First-principles data

formula  symmetry  case  method  remark  ⁴⁷Ti hyperfine matrix eigenvalue with the smallest absolute value [MHz]  intermediate-magnitude principal value of the ⁴⁷Ti hyperfine tensor [MHz]  largest-magnitude principal value of the ⁴⁷Ti hyperfine tensor [MHz]  core-polarization contribution to the ⁴⁷Ti isotropic hyperfine coupling [MHz]
rutile titania  #136  Ni-for-Ti substitution, charge +2, spin 1, about Cs symmetry, nucleus: Ti with 6 O at 1.81 to 2.20 Å, 2.2 Å from the atom with the most spin  HSE06  hardly checked against measurements for such a metal; a lower, rearranged state exists; the ground state is unsure  2.75  2.88  2.94  -0.68